Computed values

Crystal & System & Functional & Remark & Result \\
\hline
gaseous PH2Me & name: methylphosphine & binary-encounter-Bethe (BEB) theory on Hartree-Fock orbitals with an ωB97M-V threshold & this method missed its lab check & σ$_{max}$ (total electron-impact ionization) 7.38 Å² \\
gaseous La(OH)(OiPr)2 & name: hydroxodiisopropoxolanthanum & binary-encounter-Bethe (BEB) theory on G0W0 levels//ωB97X-D3(BJ) & not checked against measurements & σ$_{max}$ (total electron-impact ionization) 30.1 Å²; incident electron energy at maximum ionization cross section 76 eV \\
gaseous GaMe2(tBu) & name: (tert-butyl)dimethylgallium & binary-encounter-Bethe (BEB) theory on G0W0 levels//ωB97X-D3(BJ) & this method missed its lab check & σ$_{max}$ (total electron-impact ionization) 21.9 Å² \\
gaseous B(NH2)2 & name: diamidoboron & binary-encounter-Bethe (BEB) theory on Hartree-Fock orbitals with an ωB97M-V threshold & this method missed its lab check & σ$_{max}$ (total electron-impact ionization) 7.11 Å² \\
gaseous Mg(iPr-amd) & name: (N,N'-diisopropylacetamidinato)magnesium & binary-encounter-Bethe (BEB) theory on Hartree-Fock orbitals with an ωB97M-V threshold & this method missed its lab check & σ$_{max}$ (total electron-impact ionization) 27.1 Å² \\
gaseous Ni(vtms)(CO)3 & name: tricarbonyl(vinyltrimethylsilane)nickel & binary-encounter-Bethe (BEB) theory on G0W0 levels//ωB97X-D3(BJ) & not checked against measurements & σ$_{max}$ (total electron-impact ionization) 30.8 Å²; incident electron energy at maximum ionization cross section 84 eV \\
gaseous ZnO & name: zinc monoxide & binary-encounter-Bethe (BEB) theory on Hartree-Fock orbitals with an ωB97M-V threshold & this method missed its lab check; spin-contaminated & σ$_{max}$ (total electron-impact ionization) 4.35 Å² \\
gaseous TeMe(vinyl) & name: methyl(vinyl)tellurium & binary-encounter-Bethe (BEB) theory on G0W0 levels//ωB97X-D3(BJ) & this method missed its lab check & σ$_{max}$ (total electron-impact ionization) 14.3 Å² \\
gaseous n-C3F7OCF=CF2 & name: perfluoro(propyl vinyl ether) & binary-encounter-Bethe (BEB) theory on G0W0 levels//ωB97X-D3(BJ) & this method missed its lab check & σ$_{max}$ (total electron-impact ionization) 20.0 Å² \\
gaseous SbOF & name: fluorooxoantimony & binary-encounter-Bethe (BEB) theory on G0W0 levels//ωB97X-D3(BJ) & this method missed its lab check & σ$_{max}$ (total electron-impact ionization) 6.82 Å² \\
gaseous CaBr2 & name: calcium dibromide & binary-encounter-Bethe (BEB) theory on G0W0 levels//ωB97X-D3(BJ) & this method missed its lab check & σ$_{max}$ (total electron-impact ionization) 12.8 Å² \\
gaseous InCl2(NEt2) & name: dichloro(diethylamido)indium & binary-encounter-Bethe (BEB) theory on Hartree-Fock orbitals with an ωB97M-V threshold & this method missed its lab check & σ$_{max}$ (total electron-impact ionization) 22.1 Å² \\
gaseous SiH(OMe) & name: hydrido(methoxo)silicon & binary-encounter-Bethe (BEB) theory on Hartree-Fock orbitals with an ωB97M-V threshold & this method missed its lab check & σ$_{max}$ (total electron-impact ionization) 7.98 Å² \\
gaseous CFBr2I & name: dibromofluoroiodomethane & binary-encounter-Bethe (BEB) theory on G0W0 levels//ωB97X-D3(BJ) & this method missed its lab check & σ$_{max}$ (total electron-impact ionization) 16.1 Å² \\
gaseous Si(NMe2)3(OMe) & name: tris(dimethylamino)(methoxy)silane & binary-encounter-Bethe (BEB) theory on Hartree-Fock orbitals with an ωB97M-V threshold & this method missed its lab check & σ$_{max}$ (total electron-impact ionization) 29.7 Å² \\
gaseous SnS & name: tin monosulfide & binary-encounter-Bethe (BEB) theory on G0W0 levels//ωB97X-D3(BJ) & this method missed its lab check & σ$_{max}$ (total electron-impact ionization) 9.21 Å² \\
gaseous Ir(thd)(CO) & name: carbonyl(2,2,6,6-tetramethyl-3,5-heptanedionato)iridium & binary-encounter-Bethe (BEB) theory on G0W0 levels//ωB97X-D3(BJ) & not checked against measurements & σ$_{max}$ (total electron-impact ionization) 43.8 Å²; incident electron energy at maximum ionization cross section 76 eV \\
gaseous SiH3(CH2Ph) & name: (benzyl)silane & binary-encounter-Bethe (BEB) theory on G0W0 levels//ωB97X-D3(BJ) & this method missed its lab check & σ$_{max}$ (total electron-impact ionization) 21.4 Å² \\
gaseous TaCl2(OMe) & name: dichloro(methoxo)tantalum & binary-encounter-Bethe (BEB) theory on G0W0 levels//ωB97X-D3(BJ) & not checked against measurements; spin-contaminated & σ$_{max}$ (total electron-impact ionization) 17.1 Å²; incident electron energy at maximum ionization cross section 70 eV \\
gaseous BaH2 & name: barium dihydride & binary-encounter-Bethe (BEB) theory on Hartree-Fock orbitals with an ωB97M-V threshold & this method missed its lab check; too low, as an outer core shell is left out & σ$_{max}$ (total electron-impact ionization) 7.81 Å² \\
gaseous SbCl3(PH3) & name: trichloro(phosphine)antimony & binary-encounter-Bethe (BEB) theory on G0W0 levels//ωB97X-D3(BJ) & this method missed its lab check & σ$_{max}$ (total electron-impact ionization) 20.1 Å² \\
gaseous ZnFI & name: fluoroiodozinc & binary-encounter-Bethe (BEB) theory on G0W0 levels//ωB97X-D3(BJ) & this method missed its lab check & σ$_{max}$ (total electron-impact ionization) 8.91 Å² \\
gaseous NiCl2(py) & name: dichloro(pyridine)nickel & binary-encounter-Bethe (BEB) theory on G0W0 levels//ωB97X-D3(BJ) & not checked against measurements & σ$_{max}$ (total electron-impact ionization) 22.2 Å²; incident electron energy at maximum ionization cross section 80 eV \\
gaseous HfCp2Br2 & name: dibromobis(cyclopentadienyl)hafnium & binary-encounter-Bethe (BEB) theory on G0W0 levels//ωB97X-D3(BJ) & not checked against measurements & σ$_{max}$ (total electron-impact ionization) 37.3 Å²; incident electron energy at maximum ionization cross section 67 eV \\
gaseous SnMeCl & name: chloro(methyl)tin & binary-encounter-Bethe (BEB) theory on Hartree-Fock orbitals with an ωB97M-V threshold & this method missed its lab check & σ$_{max}$ (total electron-impact ionization) 10.6 Å² \\
gaseous YCl3(NCMe) & name: (acetonitrile)trichloroyttrium & binary-encounter-Bethe (BEB) theory on G0W0 levels//ωB97X-D3(BJ) & not checked against measurements & σ$_{max}$ (total electron-impact ionization) 21.4 Å²; incident electron energy at maximum ionization cross section 69 eV \\
gaseous SnCl2I & name: dichloroiodotin & binary-encounter-Bethe (BEB) theory on Hartree-Fock orbitals with an ωB97M-V threshold & this method missed its lab check & σ$_{max}$ (total electron-impact ionization) 14.6 Å² \\
gaseous BCl2(SMe) & name: dichloro(methanethiolato)borane & binary-encounter-Bethe (BEB) theory on Hartree-Fock orbitals with an ωB97M-V threshold & this method missed its lab check & σ$_{max}$ (total electron-impact ionization) 13.8 Å² \\
gaseous TaCl2(NMe2) & name: dichloro(dimethylamido)tantalum & binary-encounter-Bethe (BEB) theory on G0W0 levels//ωB97X-D3(BJ) & not checked against measurements; a ground state's spin is unsure; spin-contaminated & σ$_{max}$ (total electron-impact ionization) 21.0 Å²; incident electron energy at maximum ionization cross section 68 eV \\
gaseous SnMe3(OMe) & name: methoxotrimethyltin & binary-encounter-Bethe (BEB) theory on G0W0 levels//ωB97X-D3(BJ) & this method missed its lab check & σ$_{max}$ (total electron-impact ionization) 18.7 Å² \\
gaseous NbO2 & name: niobium dioxide & binary-encounter-Bethe (BEB) theory on G0W0 levels//ωB97X-D3(BJ) & not checked against measurements & σ$_{max}$ (total electron-impact ionization) 8.49 Å²; incident electron energy at maximum ionization cross section 82 eV \\
gaseous PH2Cl & name: chlorophosphine & binary-encounter-Bethe (BEB) theory on G0W0 levels//ωB97X-D3(BJ) & this method missed its lab check & σ$_{max}$ (total electron-impact ionization) 7.97 Å² \\